4H-SiC (P63mc), Mg on Si's site next to Ti on Si's site, 4H polytype, charge 0, spin 1, on the quasi-cubic site of Si and the quasi-cubic site of Si, about C1 symmetry, nucleus: Si with 4 C at 1.85 to 1.88 Å, 1.85 Å from the atom with the most spin; HSE (remark: the ground state is unsure; the isotropic part lacks core polarization); eigenvalue of A(²⁹Si) closest to zero: 14.4 MHz; ²⁹Si principal hyperfine coupling constant (intermediate in magnitude): 15.0 MHz; ²⁹Si HF tensor principal value A$_{ii}$ (largest in magnitude): 15.7 MHz
nitrided SiO$_{2}$ layer on (001)-oriented Si, added F atom (bonded to 1 Si at 1.61 Å; 0.7 Å into the amorphous SiO2 from the interface) at a Si dangling bond (backed by three Si, a model of the Pb1 centre) with added F (charge 0; at the interface) in a stack; HSE (remark: one small model of the interface); net charge on F from ground-state IAO population analysis: -0.54 e
reaction Ni(CH3C(O)CHC(CH2)O)* → Ni* + CH3C(O)CHC(CH2)O* on Ni/Si-terminated NiSi(010) (axes b < a < c); r²SCAN+rVV10//rev-vdW-DF2 (remark: this method puts whole depositions too far uphill); reaction energy with each species adsorbed separately: -0.96 eV
O vacancy with added NH near the interface of Al2SiO5 on GaN(0001), 0.8 Å into amorphous Al$_{2}$SiO$_{5}$ from interface 1 (Ga face, (0001), of GaN); HISS (remark: one site in one model; shallow levels aren't counted); equilibrium trap charge state with the Fermi level at E$_{v}$ of GaN: 2 e; thermodynamically stable charge state at E$_{F}$ = E$_{CBM}$ in GaN: 0.00 e